Computed values

PBE0-D3(BJ)/SMD//B3LYP-D4 with no outer waters run on the aqueous equilibrium [TaO(OH)4(H2O)]⁻ + C9H7NO ⇌ [TaO(C9H6NO)(OH)3]⁻ + 2 H2O, ligand, in any protonation state: 8-hydroxyquinolinate (remark: not checked against measurements, and ωB97M-V/SMD's mean absolute error on binding constants is 9.3 log units) finished: decadic logarithm of Keq at 25 °C = 7.7
RPBE//rev-vdW-DF2 run on H2* → 2 H* on Si-terminated WSi2(112) (tetragonal phase) at 9.6 Cl nm⁻² precoverage, 1.24 nm² surface supercell (remark: a stray imaginary mode, so a lower structure may lie near; the surface itself rearranges; the layer rearranges into a lower form than its reference; the barrier may be far too high, as the path may not begin at the reactant's lowest pose; the saddle has no imaginary mode on a rigid slab; counts from the reactant's rearranged layer; the search may have missed a lower arrangement of the layer; may include a further rebuilding of the surface; DFT didn't follow the whole path) finished: Ea from the adsorbed reactant = 0.95 eV
r²SCAN on HSE06 geometries run on diamond cubic Si, tin at a substitutional site next to an interstitial nickel atom, charge +1, spin 1/2, about Cs symmetry, nucleus: Ni with 5 Si at 2.26 to 2.38 Å and 1 Sn at 2.52 Å, part of the defect and with the most spin (remark: transition-metal guests' couplings missed their lab check; sensitive to the k-mesh; much of the isotropic part may be the PAW potential's error; the orbital term is left out, and may be large) finished: ⁶¹Ni isotropic hyperfine coupling constant a_iso = 23.4 MHz
RPBE on rescaled r²SCAN geometries run on tetragonal N1 Ti2 (P4_2/mnm), chlorine trapped by the titanium vacancy, Cl coordinated by 5 Ti and 4 N, vacancy formation energy included, Cl referenced to Cl2 gas and removed Ti to elemental Ti (remark: not checked against measurements) finished: E_sol (no ZPE) = 3.14 eV, ZPE-corrected solution energy (ZPE from r2SCAN) = 3.18 eV
B3LYP-D4/C-PCM run on second transition state in the aqueous cleavage of the Si-O bond of Si(CH2CH2CF3)(OH)2-OSiH3 (a cluster model of a low-k film or a silane's monolayer) by acid hydrolysis with H3O⁺, 3 further explicit waters, etchant at 1 mol/L, associative path; at this point: Si-O breaks and H transfer finished: Si–O_LG distance (LG: leaving group) = 2.065 Å, magnitude of the imaginary wavenumber = 510 cm^-1
r²SCAN with a full core hole run on amorphous In-Ga-Zn oxide (In:Ga:Zn = 1:1:4), hydroxyl's O at interstitial H (charge +1) (remark: such values missed their lab check; a learned potential made the glass; most sites include a lasting rearrangement of the glass) finished: shift in the O K-edge absorption threshold from that of the same atom with no defect, average of the 4 sites with bonds to 1 gallium and 2 zinc atoms = 1.78 eV, shift in the O K-edge absorption threshold from that of the same atom with no defect, average of the 6 sites with bonds to 1 indium and 2 zinc atoms = 1.86 eV, O K-edge NEXAFS onset shift from the defect-free reference at the same atom, averaged over 5 sites with 3 Zn nearest neighbors = 1.76 eV, O K-edge absorption centroid shift relative to the same atom without the defect, averaged over 23 sites = 0.91 eV, first-moment (centroid) shift ΔE of the O K-edge absorption versus the same atom in the defect-free host, lowest of 23 sites = 0.41 eV, first-moment (centroid) shift ΔE of the O K-edge absorption versus the same atom in the defect-free host, highest of 23 sites = 1.45 eV
r²SCAN on r²SCAN+rVV10 geometries run on pristine Pt(111), C atom (in CO; bonded to O, and to 3 Pt of the surface) of the adsorbed product of the step W(CO)6 → W(CO)5* + CO*, θ = 0.94 nm⁻² (remark: the program warned about the relaxation's electronic state; the product may have lower forms) finished: initial-state Bader charge of C (no core hole) = 0.88 e, final-state partial charge on C from Bader analysis, including the charge of the core hole = 0.14 e, adsorbate Bader electron gain in the core-hole state (overstates charge transfer) = 1.20
r²SCAN run on 4H-SiC (P6_3mc), chlorine-for-carbon substitution next to the carbon self-interstitial, at the h site of C, total magnetic moment 1 μ_B for q = 0 and 0 μ_B for q = -1 (remark: it has rearranged away from the named sites; such barriers missed their lab check, and real ones can be far lower) finished: classical electron capture barrier at charge 0 from the configuration coordinate diagram = 0.04 eV, activation barrier for capture of an electron at charge 0, Marcus model = 0.04 eV
r²SCAN+rVV10 run on O(2×2)/Ru(0001) surface with hcp-site O at 1/4 ML coverage, surface Ru atom (bonded to O and 9 Ru, and to N of the adsorbate; 1.0 Å below the adsorbate-free surface's top heavy atom; one of 2 alike) beside intact adsorbed Mo(NtBu)2(NMe2)2, θ = 0.57 nm⁻² finished: interatomic distance between bonded Ru and O atoms = 2.03 Å, smallest bonded Ru–Ru distance = 2.52 Å, largest bonded Ru–Ru distance = 2.88 Å, surface–adsorbate Ru–N bond length = 2.24 Å
r²SCAN run on orthorhombic Mo1 N1 (Pnma), hafnium diffusion by exchange with a vacancy, on the Mo site, paired with a V_Mo, axes b < c < a, rich limits from the pure elements or spontaneous vacancy formation, competing phases ignored (remark: this method missed its lab check; the perfect host can distort, which makes this less sure; a structure wasn't relaxed in its final electronic state; diffusion in real samples may be far faster) finished: Ea for diffusion, equilibrium cv, Mo-rich = 3.50 eV, Ea for diffusion, equilibrium cv, N-rich = 2.48 eV
r²SCAN on HSE06 geometries run on monoclinic HfO2, nitrogen-for-oxygen substitution next to a niobium-for-hafnium substitution, charge -1, spin 1/2, on the O site with 4 Hf at a mean 2.20 Å, about C1 symmetry, nucleus: O with 2 Hf at 2.03 to 2.12 Å and 1 Nb at 2.10 Å, 2.1 Å from the atom with the most spin (remark: the sign means little, as η is near 1) finished: ¹⁷O quadrupolar coupling constant CQ = 1.17 MHz
transition-state theory on HSE06-D3(BJ)//r²SCAN+rVV10 run on silylated a-SiO2 (OSiMe3: 2.1 nm⁻², OH: 2.1 nm⁻²), etch step (*O)3Si(OSi(CH3)3) + H2O(g) → (*O)2Si(OH)(OSi(CH3)3) + *OH (H2O breaking the Si-O back bond), Si site, reactant r(Si-O) = 1.59, 1.61, 1.65, 1.65 Å, rupture of the 1.65 Å bond, A_cell = 1.45 nm² (remark: r2SCAN+rVV10 missed its lab check on barriers; one patch of a glass that a learned potential made; one site of one small amorphous model) finished: log₁₀ of the barrier-crossing rate (s⁻¹ per free site) from the gas phase at 25 °C and 1 Torr = -14.4, log₁₀ of the barrier-crossing rate (s⁻¹ per free site) from the gas phase at 250 °C and 1 Torr = -7.6, log₁₀ of the barrier-crossing rate (s⁻¹ per free site) from the gas phase at 600 °C and 1 Torr = -3.9, log₁₀[k(25 °C)/s⁻¹] for reaction from the adsorbed complex = -9.2, log₁₀[k(250 °C)/s⁻¹] for reaction from the adsorbed complex = -0.6, log₁₀[k(600 °C)/s⁻¹] for reaction from the adsorbed complex = 3.9
r²SCAN on r²SCAN+rVV10 geometries run on free-standing (112) slab of tetragonal (P42/nmc) Hf0.5Zr0.5O2 with 8 cation layers, indices based on a 3.6 × 3.6 × 5.2 Å unit cell, alternating Hf/Zr layers, 1 substitution(s) of 2 F for one O per 37 Å² on each side (remark: not checked against measurements; it may have no barrier to the lower form; rough, as the bare film leaves this phase; only metastable) finished: energy of the exchange reaction between the bare film and HF, evolving H2O, per O replaced by 2 F (negative if exothermic) = -2.821 eV
PBEsol on r²SCAN geometries run on trigonal Al3 Ni2 (P-3m1), rhenium diffusion by exchange with a vacancy, replacing aluminum, with an aluminum-site vacancy as its partner (remark: the same calculation in r2SCAN missed its lab check) finished: activation energy of diffusion at a fixed vacancy concentration = 1.03 eV
HSE06 run on cubic B1 N1 (F-43m), silicon-for-boron substitution next to a vacant boron site, charge +1, spin 3/2, about Cs symmetry, nucleus: N with 3 B at 1.53 Å, with the most spin finished: ¹⁴N isotropic hyperfine coupling constant = 16.4 MHz, ¹⁴N dipolar HFCC A_dip (A∥ = A_iso + 2A_dip) = 12.3 MHz, ¹⁴N NQCC = 2.92 MHz, electric field gradient asymmetry parameter = 0.03, net unpaired spin inside the atomic Voronoi polyhedron = 0.701 electrons, s-projected spin magnetization within the atom's PAW sphere = 0.027 electrons
r²SCAN run on GaN (P63mc) with In on 2.78% of the Ga sites (1.2×10²¹ cm⁻³), periodic array of neutral dopants, at the undoped r2SCAN lattice, no spin-orbit coupling (remark: not checked against measurements) finished: number of itinerant carriers in the host bands per dopant = 0.00
rev-vdW-DF2 run on Sc in place of one Si atom 4.1 Å below the Si-terminated NbSi2(10-12) surface (remark: this method missed its lab check on pure metals) finished: Sc_Si defect formation energy with chemical potentials from solid Sc and solid Si = 1.21 eV
B3LYP-D4/C-PCM run on aqueous cleavage of the Si-O bond of Si(OSiH3)2(O⁻)-OSiH3 (a cluster model of SiO2 in an alkali) by water, associative pathway in pure water, 3 extra explicit H2O (remark: this method missed its lab check) finished: ΔG at 25 °C from the lower to the upper of the two points defining the ωB97M-V barrier = 84.8 kJ/mol
r²SCAN run on amorphous In-Zn mixed oxide with a molar In-to-Zn ratio of 1:2, O atom (bonded to 1 In and 3 Zn; 3.90 Å from the defect) at interstitial H (charge +1; as a hydroxyl; nearest metals In at 2.5 Å, In at 2.5 Å, In at 2.6 Å, In at 2.7 Å and In at 3.5 Å) (remark: such values missed their lab check; a learned potential made the glass; includes a lasting rearrangement of the glass) finished: ¹⁷O quadrupole coupling constant (C_Q) = 2.40 MHz, quadrupolar asymmetry parameter ηQ = 0.75
RPBE-D3//r²SCAN+rVV10 run on RuO4 on unpassivated MgO(100), undissociated, 0.71 molecules/nm² (remark: not checked against measurements; the gap nearly closes, so it's sensitive to the cell and method) finished: E_ads (negative for stable adsorption) = -0.94 eV
HSE06 run on Si dangling bond (backed by three C) with added NH2 near the interface of Al2O3 on 4H-SiC(0001), 0.9 Å from the Al2O3/4H-SiC(0001) Si-face interface (interface 1), on the 4H-SiC side (remark: one site in one model; the site was built around H, so may be tight; a lower structure may be missing; the passivant also bonds to other atoms; its depth differs with its charge; not checked against measurements) finished: BE relative to a free NH2 radical (positive = bound), charge state 0 initial and final = 3.74 eV, binding energy (positive if bound) relative to a free NH2 radical (Fermi level at the VBM of 4H-SiC) = 2.08 eV, binding energy (positive if bound) relative to a free NH2 radical (Fermi level at mid-gap of 4H-SiC) = 3.65 eV, binding energy (positive if bound) relative to a free NH2 radical (Fermi level at the CBM of 4H-SiC) = 3.12 eV
rev-vdW-DF2 run on CF3CO(ads) → CCF3(ads) + O(ads) on Ir(111) at an O precoverage of 5.8 nm⁻², 1.03 nm² surface supercell (remark: this method missed its lab check on clean surfaces' barriers; the barrier may be too high, as the path starts above the reactants' lowest state) finished: Ea from the adsorbed reactant = 1.90 eV, reverse activation energy relative to the separately adsorbed products = 1.70 eV, difference in gas-referenced transition-state energy between the covered and clean surfaces (covered − clean) = 0.75 eV
transition-state theory with Eckart tunneling on ωB97M-V//ωB97X-D3(BJ) run on gas-phase ligand-exchange reaction MoHCl3 + SiH4 → MoH2Cl2 + SiH3Cl (remark: not checked against measurements) finished: log₁₀ of the second-order rate constant (cm³ molecule⁻¹ s⁻¹) in the infinite-pressure limit at 100 °C = -26.0, log₁₀ of the second-order rate constant (cm³ molecule⁻¹ s⁻¹) in the infinite-pressure limit at 200 °C = -23.3, log₁₀ of the second-order rate constant (cm³ molecule⁻¹ s⁻¹) in the infinite-pressure limit at 300 °C = -21.4, log₁₀ of the second-order rate constant (cm³ molecule⁻¹ s⁻¹) in the infinite-pressure limit at 400 °C = -20.1
rev-vdW-DF2 run on Ge(100)-(2×1) surface made up of H–Ge–Ge–OH dimers with all OH groups on one side of the row, band of the bend of OH bonded to Ge (mixed with the antisymmetric N-C stretch of CH3 bonded to N; rock of CH3 bonded to N; one mode per cell) at the reacting site after the step O-H* + Hf(NMe2)4 → O-Hf(NMe2)3* + HNMe2, 1.3 nm² supercell (remark: the product may have lower forms) finished: ω_harm = 1067 cm^-1
a collision-limit estimate on PBE0-D3(BJ) run on gas-phase reaction AuMe3(NCMe) → AuMe3 + MeCN, NCMe: acetonitrile (remark: not checked against measurements) finished: upper bound on log10(k∞/s⁻¹) at 200 °C = 8.4, upper bound on log10(k∞/s⁻¹) at 300 °C = 10.0, upper bound on log10(k∞/s⁻¹) at 400 °C = 11.1
LAK with a full core hole on r²SCAN geometries run on amorphous multicomponent oxide with In, Ga and Zn cations in a mole ratio of 10:1:1, O atom (neighbours In at 2.04 Å (which has 6 O), In at 2.05 Å (5 O), In at 2.11 Å (6 O)), defect-free quenched configuration #5, spectral broadening 1 eV, measured ZnO peak used as the energy calibration standard (remark: not checked against measurements; a learned potential made the glass) finished: O K-edge XAS peak cross-section (1st of 3 peaks) = 0.97 Mb, oxygen K-edge photoabsorption cross section at peak 2 of 3 = 0.66 Mb, O K-edge XANES peak cross-section (peak 3 of 3) = 0.66 Mb
DD-RSH-CAM run on orthorhombic C1 N4 Si2 (Aea2), rhenium-for-silicon substitution (remark: a charge may not be stable; the carriers may be the host's own) finished: maximum stable charge state = 3 e
r²SCAN run on amorphous Ga-Zn mixed oxide with a molar Ga-to-Zn ratio of 1:1, Ga atom (bonded to 4 O; 3.47 Å from the defect) at an O vacancy holding one H (charge -1; as H on metal; the missing O was bonded to 2 Ga and 1 Zn; nearest metals Ga at 1.2 Å, Ga at 1.7 Å, Zn at 2.7 Å, Ga at 3.5 Å and Zn at 3.6 Å) (remark: such values missed their lab check; a learned potential made the glass; metals trap two of the electrons) finished: ⁷¹Ga quadrupolar coupling constant C_Q = -19.2 MHz, quadrupolar asymmetry parameter ηQ = 0.45
r²SCAN on r²SCAN+rVV10 geometries run on hydroxylated anatase TiO2(001) surface (4.7 terminal OH/nm²), adsorbed product of the step O-H* + TiI4 → O-TiI3* + HI, θ = 0.78 nm⁻² (remark: the real surface's full reconstruction is left out; the product may have lower forms) finished: change in the vacuum energy level from the adsorbate-free to the adsorbate-covered surface = 0.57 eV
HSE06 (partly with r²SCAN force constants) + T-matrix and Boltzmann transport run on wurtzite ZnO (P63mc), B on O's site, charge +3, B relaxed off the site, like an interstitial beside a vacancy, no free-carrier scattering, 1e20 defects/cm³, averaged over directions (remark: the same calculation in r2SCAN missed its lab check on dopants that give free carriers; the defect's scattering is probably a little low; from a small supercell, whose images affect the defect strongly; the force constants are rough) finished: 300 K lattice thermal conductivity with phonon MFPs boundary-limited to 20 nm = 6.68 W/(m K), 300 K lattice thermal conductivity with phonon MFPs boundary-limited to 100 nm = 9.79 W/(m K), 300 K lattice thermal conductivity with phonon MFPs boundary-limited to 1000 nm = 13.7 W/(m K)
r²SCAN with semicore states run on amorphous In-Ga mixed oxide with a molar In-to-Ga ratio of 1:2, Ga atom (bonded to 5 O at 1.87 to 2.03 Å), quenched, defect-free, sample ID 7 (remark: such values missed their lab check; a learned potential made the glass) finished: ⁷¹Ga quadrupolar coupling constant C_Q = 12.4 MHz
r²SCAN run on amorphous multicomponent oxide with In, Ga and Zn cations in a mole ratio of 1:1:2, hydroxyl's O at interstitial H (charge +1) (remark: such values missed their lab check; a learned potential made the glass; some sites include a lasting rearrangement of the glass) finished: average magnitude of C_Q = e²qQ/h for ¹⁷O over the 3 sites with a bonding environment of 1 In and 1 Ga = 6.37 MHz, size of the quadrupole coupling C_Q of ¹⁷O, mean over the 3 sites where it's bonded to 1 In, 1 Ga and 1 Zn = 5.32 MHz, average magnitude of C_Q = e²qQ/h for ¹⁷O over the 9 sites with a bonding environment of 1 In and 2 Zn = 4.93 MHz, mean ¹⁷O abs(C_Q), 3 sites bonded to 3 Zn = 5.74 MHz